DFT results

With r²SCAN, we obtain for AlAu4Mg3 (P4/mmm, #123) a reflectance (450 nm) of 86 %, a reflectance (550 nm) of 86 %, a reflectance (633 nm) of 84 % and a reflectance (650 nm) of 83 %.
Calculations on Ru3V2Ca (P4/mmm, #123) with r²SCAN yield a reflectance (450 nm) of 63 %, a reflectance (550 nm) of 63 %, a reflectance (633 nm) of 61 % and a reflectance (650 nm) of 61 %.